Task: estimate the DFT-PBEsol result for Bi4PO4I [C2/m, #12] (+1% equibiaxial strain in (010)).
Answer: length of lattice vector a 12.82 Å, lattice parameter b 3.833 Å, c-axis length 8.234 Å, density ρ 8.995 g/cm3, mean nearest-neighbour distance 2.413 Å and shortest Bi nearest-neighbour distance 2.209 Å

Task: estimate the DFT-PBEsol result for ordered In0.4Ga0.6P [R3m, #160].
Answer: length of lattice vector a 3.969 Å, c-axis length 48.83 Å, density ρ 4.441 g/cm3, mean nearest-neighbour distance 2.389 Å, shortest In nearest-neighbour distance 2.486 Å and distance from indium to the furthest atom in its first coordination sphere 2.541 Å

Task: estimate the DFT (LDA) result for Hf2Ti3CN4 [C2/m, #12] (+1% equibiaxial strain in (100)).
Answer: length of lattice vector a 9.678 Å, lattice parameter b 4.365 Å, c-axis length 6.901 Å, density ρ 9.165 g/cm3, mean nearest-neighbour distance 2.137 Å and shortest N nearest-neighbour distance 2.099 Å

Task: estimate the DFT-PBEsol result for ordered PbS0.2Te0.8 [I4/mmm, #139] (under 2 GPa pressure).
Answer: length of lattice vector a 4.436 Å, c-axis length 31.25 Å, density ρ 8.525 g/cm3, mean nearest-neighbour distance 3.065 Å, shortest S nearest-neighbour distance 2.895 Å and distance from sulfur to the furthest atom in its first coordination sphere 3.137 Å

Q: What does DFT-PBE give for Pd2Ge [P6_3/mmc, #194] (under 3 GPa pressure)?
A: The length of lattice vector a is 4.303 Å, the c-axis length is 5.627 Å, the density ρ is 10.51 g/cm3, the mean nearest-neighbour distance is 2.594 Å, the shortest Pd nearest-neighbour distance is 2.484 Å and the distance from palladium to the furthest atom in its first coordination sphere is 2.855 Å.
Measurements on Pd2Ge (Fe2P type, P-62m) at ambient pressure find a density of 10.69 g/cm³ (X-ray density).

Task: estimate the PBE+D3(BJ) result for BiSbSe2Te [C2/m, #12] (ε_[001] = -2%, uniaxial).
Answer: length of lattice vector a 19.54 Å, lattice parameter b 4.193 Å, c-axis length 7.090 Å, density ρ 7.111 g/cm3, mean nearest-neighbour distance 2.880 Å and shortest Te nearest-neighbour distance 3.160 Å

Task: estimate the DFT-PBEsol result for ordered Cd0.5Mg0.5Te [P3m1, #156] (under 1.5 GPa pressure).
Answer: length of lattice vector a 4.511 Å, c-axis length 7.362 Å, density ρ 5.016 g/cm3, mean nearest-neighbour distance 2.757 Å and mean Mg-site bond distance (CN = 4) 2.751 Å

Q: What does DFT (r2SCAN) give for ordered Hf0.25Ti0.75Si [Pm, #6]?
A: The length of lattice vector a is 6.608 Å, the lattice parameter b is 3.668 Å, the c-axis length is 10.11 Å, the density ρ is 5.886 g/cm3, the mean nearest-neighbour distance is 2.497 Å and the conventional unit-cell parameter β is 90.07 °.